Within RPBE, Al-for-Si substitution at the CSL interface of B20 CoSi(001) and TiN(111) (Ti-terminated) (Γ = 1/1.15 atoms/nm², 6:15 interface supercell, twisted by 0°, TiN lattice strained 1.5% and -2.4%) (remark: not checked against measurements; an idealized interface, with no sites tried inside the TiN; the interface was relaxed in a higher electronic state) is found to have an energy of the solute at its most stable segregation site minus that on a substitutional site in bulk CoSi of -0.14 eV.
B substituting for Si at the B20 CoSi(001)/O-terminated α-quartz SiO2(0001) coincidence interface (solute replacing Si, d = 3.3 Å from the interface plane, solute density 1/1.54 nm⁻², coincidence cell 8:7, twist 0°, ε(SiO2) = 2.9%, 1.8%) was studied in r²SCAN (remark: not checked against measurements; an idealized interface, with no sites tried inside the SiO2; the partner has distorted; the host has moments that may be an artifact; the interface was relaxed in a higher electronic state), where its bulk-to-segregation-site energy difference for the solute, substitutional in bulk CoSi as reference (negative = exothermic segregation) equals -1.26 eV.
Within r²SCAN, Cl substituting for Co at the coincidence interface of B20 CoSi(001) with Ta-terminated WC-type TaN(0001) (one solute atom per 1.54 nm², matched at 8:21 surface cells, rotated by 0°, TaN strained by -0.5% and -1.5%) (remark: not checked against measurements; an idealized interface, with no sites tried inside the TaN; the host has moments that may be an artifact; the interface was relaxed in a higher electronic state) is found to have an energy of the solute at its most stable segregation site minus that on a substitutional site in bulk CoSi of -3.30 eV.
S substituting for Si at the coincidence interface of B20 CoSi(001) with two sheets of graphene (1 solute atom/0.77 nm², supercell matching 4:15 surface cells, rotation θ = 15°, ε(graphene) = 0.8%, -3%) was studied in rev-vdW-DF2 (remark: not checked against measurements; an idealized interface, with no sites tried inside the graphene; the interface was relaxed in a higher electronic state), where its energy of the solute at its most stable segregation site minus that on a substitutional site in bulk CoSi equals -2.12 eV.